DFT results

Crystal; Case; Theory; Remark; E_f(q = +1, EF = E_VBM) [eV]; E_f(q = 0, EF = E_VBM) [eV]
B8 barium oxide; yttrium dopant on a barium site (YBa), optimal growth conditions for forming the defect; r2SCAN with HSE06 band edges; further charges may be stable; -2.46; 1.33